Calculated properties

formula & space group & case & theory & result & measured \\
\hline
KErO$_2$ & R$\bar{3}$m, rhombohedral & - & r²SCAN & one-dimensional rms displacement of K atoms at 298 K 0.104 Å; one-dimensional rms displacement of Er atoms at 298 K 0.064 Å; one-dimensional rms displacement of O atoms at 298 K 0.077 Å & - \\
LaCuZnP2 & P3m1 & - & r²SCAN & isochoric specific heat capacity (298 K) 0.351 kJ/(kg K) & - \\
InSbS$_4$ & P2/m, monoclinic & - & HSE06 & electronic part of the relative permittivity (ε$_{el}$) 6.92; index of refraction 2.63; linear birefringence 0.438; reflectivity below the band gap 0.202; electronic polarizability 21.9 Å³ per formula unit & - \\
Bi$_2$SbSe$_3$ & P$\bar{3}$m1, trigonal & - & r2SCAN+rVV10 & one-dimensional rms displacement of Bi atoms at 0 K 0.037 Å; one-dimensional rms displacement of Sb atoms at 0 K 0.044 Å; one-dimensional rms displacement of Se atoms at 0 K 0.045 Å & - \\
beta-calcium nitride & - & - & r²SCAN & Ca-projected ⟨ω$_{ph}$⟩ 212 cm⁻¹; N-projected ⟨ω$_{ph}$⟩ 356 cm⁻¹ & - \\
Mg2C3 & Pnnm & - & r²SCAN & Mg-projected ⟨ω$_{ph}$⟩ 280 cm⁻¹; C-projected ⟨ω$_{ph}$⟩ 678 cm⁻¹ & - \\
In$_7$GeIrO$_8$ & F$\bar{4}$3m, cubic & In 3d5/2 core level & HSE06 & binding energy relative to the valence band maximum 440.58 eV & - \\
Mg4Se3S & R3m & holes & r2SCAN+SOC & thermopower at 600 K for a doping level of 1e+18 cm⁻³ 648 μV/K; thermopower at 600 K for a doping level of 1e+19 cm⁻³ 451 μV/K; thermopower at 600 K for a doping level of 1e+20 cm⁻³ 266 μV/K; thermopower at 600 K for a doping level of 1e+21 cm⁻³ 135 μV/K & - \\
AgMg(CO$_3$)$_2$ & P$\bar{1}$, triclinic & T/K = 300 & r²SCAN & lattice thermal conductivity along the a axis 8.6 W/m-K; b-direction phonon thermal conductivity k$_{ph}$ 6.4 W/m-K; κ$_{lat}$ (c axis) 6.2 W/m-K & - \\
LiSO$_3$Cl (lithium chlorosulfonate) & C2/m, monoclinic & - & r2SCAN+rVV10 & phonon free energy at 50 K 83 meV per atom; phonon free energy at 100 K 80 meV per atom; phonon free energy at 200 K 67 meV per atom; phonon free energy at 298 K 47 meV per atom; phonon free energy at 600 K -46 meV per atom; phonon free energy at 1000 K -222 meV per atom & - \\
MgNi$_3$Si$_6$ & R$\bar{3}$m, rhombohedral & - & r²SCAN & resistivity ρ at 300 K 9.5 μΩ-cm & - \\
Rb$_2$Li$_2$GeO$_4$ & P$\bar{1}$, triclinic & - & r²SCAN & frequency of the strongest IR mode 646 cm⁻¹; infrared intensity I$_{IR}$ of the strongest IR-active phonon 590 km/mol; combined IR intensity of all vibrational modes 3622 km/mol; ω$_{LO}$,max 793 cm⁻¹ & - \\
LiMgPO$_4$ (lithium magnesium phosphate) & Pnma, orthorhombic & electrons & r2SCAN+SOC & thermopower at 900 K for a doping level of 1e+18 cm⁻³ -552 μV/K; thermopower at 900 K for a doping level of 1e+19 cm⁻³ -355 μV/K; thermopower at 900 K for a doping level of 1e+20 cm⁻³ -170 μV/K & - \\
alpha-beryllium hydride & Ibam, orthorhombic & - & r²SCAN & electronic part of the relative permittivity (ε$_{el}$) 3.13; ionic permittivity 1.30; index of refraction 1.77; linear birefringence 0.041; reflectivity below the band gap 0.077; electronic polarizability 2.31 Å³ per formula unit & BeH2 (phase not stated): refractive index 1.648 (at 589 nm) \\
α-rubidium telluride & - & T/K = 300 & r2SCAN+rVV10 & phonon frequency below which 50% of the heat is carried 26 cm⁻¹; phonon frequency below which 90% of the heat is carried 77 cm⁻¹ & - \\
SrMg$_2$CrN$_4$ & Pmn2$_1$, orthorhombic & T/K = 300 & r²SCAN & lattice contribution to the thermal conductivity 7.0 W/m-K; lattice thermal conductivity without isotope scattering 7.1 W/m-K; lattice thermal conductivity of a polycrystal with 100 nm grains 4.2 W/m-K; phononic thermal diffusivity 3.2 mm²/s; C$_V$ 2.21 MJ/(m³ K); heat-capacity-weighted anharmonic linewidth-to-frequency ratio in percent 1.5 & - \\